First-principles data

Q: What does a search for surface states (r2SCAN) give for Cu2ZnGeTe2S2 [C2] (remark: a narrow gap among heavy atoms, without spin-orbit coupling)?
A: The calculated reach of empty surface states into the gap is 0.00 eV, the calculated reach of filled surface states into the gap is 0.00 eV and the calculated part of the gap that surface states fill is 0.00 eV.

Q: What does a search for surface states (r2SCAN) give for MgCN2 [R-3m]?
A: The calculated reach of empty surface states into the gap is 0.00 eV, the calculated reach of filled surface states into the gap is 0.00 eV and the calculated part of the gap that surface states fill is 0.00 eV.

Q: What does a search for surface states (r2SCAN) give for chalcopyrite As2BeSn (remark: may differ on a face or cut of like energy)?
A: The calculated reach of empty surface states into the gap is 0.42 eV, the calculated reach of filled surface states into the gap is 0.00 eV and the calculated part of the gap that surface states fill is 0.42 eV.

Q: What does a search for surface states (r2SCAN+rVV10) give for stannite Cu2GeS4Zn?
A: The calculated reach of empty surface states into the gap is 0.00 eV, the calculated reach of filled surface states into the gap is 0.00 eV and the calculated part of the gap that surface states fill is 0.00 eV.

Task: estimate the a search for surface states (r2SCAN) result for BeGa2S4 [I-42m].
Answer: calculated reach of empty surface states into the gap 0.00 eV, calculated reach of filled surface states into the gap 0.18 eV and calculated part of the gap that surface states fill 0.18 eV

Q: What does a search for surface states (r2SCAN) give for MgO [Pm-3m] (remark: a learned potential puts a cut that couldn't be used 0.75 J/m² lower; the crystal distorts in a learned potential)?
A: The calculated reach of empty surface states into the gap is 1.27 eV, the calculated reach of filled surface states into the gap is 0.29 eV and the calculated part of the gap that surface states fill is 1.56 eV.

Q: What does a search for surface states (r2SCAN) give for ordered Mg0.25Zn0.75O [Cm, No. 8]?
A: The calculated reach of empty surface states into the gap is 0.00 eV, the calculated reach of filled surface states into the gap is 0.20 eV and the calculated part of the gap that surface states fill is 0.20 eV.

Task: estimate the a search for surface states (r2SCAN) result for AgCu2PS4 [Pmn21, No. 31] (remark: may differ on a face or cut of like energy).
Answer: calculated reach of empty surface states into the gap 0.00 eV, calculated reach of filled surface states into the gap 0.00 eV and calculated part of the gap that surface states fill 0.00 eV

Task: estimate the a search for surface states (r2SCAN) result for stannite CdCu2SiTe4 [I-42m, No. 121].
Answer: calculated reach of empty surface states into the gap 0.00 eV, calculated reach of filled surface states into the gap 0.00 eV and calculated part of the gap that surface states fill 0.00 eV

Q: What does a search for surface states (r2SCAN+rVV10) give for GeLaS3 [P21/c, No. 14] (remark: may differ on a face or cut of like energy)?
A: The calculated reach of empty surface states into the gap is 0.00 eV, the calculated reach of filled surface states into the gap is 0.00 eV and the calculated part of the gap that surface states fill is 0.00 eV.

Q: What does a search for surface states (r2SCAN) give for AgMgGaSe3 [Cm]?
A: The calculated reach of empty surface states into the gap is 0.00 eV, the calculated reach of filled surface states into the gap is 0.00 eV and the calculated part of the gap that surface states fill is 0.00 eV.

Task: estimate the a search for surface states (r2SCAN+rVV10) result for As4Mg2SiSn [I-4, No. 82] (remark: may differ on a face or cut of like energy).
Answer: calculated reach of empty surface states into the gap 0.56 eV, calculated reach of filled surface states into the gap 0.00 eV and calculated part of the gap that surface states fill 0.56 eV

Task: estimate the a search for surface states (r2SCAN) result for In4O9Sc2 [P-3c1, No. 165] (remark: may differ on a face or cut of like energy).
Answer: calculated reach of empty surface states into the gap 0.11 eV, calculated reach of filled surface states into the gap 0.23 eV and calculated part of the gap that surface states fill 0.33 eV

Task: estimate the a search for surface states (r2SCAN) result for GaGeSe [R-3m, No. 166].
Answer: calculated reach of empty surface states into the gap 0.00 eV, calculated reach of filled surface states into the gap 0.00 eV and calculated part of the gap that surface states fill 0.00 eV

Task: estimate the a search for surface states (r2SCAN) result for Mg3N4W [Pmn21, No. 31] (remark: may differ on a face or cut of like energy).
Answer: calculated reach of empty surface states into the gap 0.74 eV, calculated reach of filled surface states into the gap 0.36 eV and calculated part of the gap that surface states fill 1.10 eV

Task: estimate the a search for surface states (r2SCAN) result for MgN2Zr [I41/amd, No. 141] (remark: may differ on a face or cut of like energy).
Answer: calculated reach of empty surface states into the gap 0.00 eV, calculated reach of filled surface states into the gap 0.33 eV and calculated part of the gap that surface states fill 0.33 eV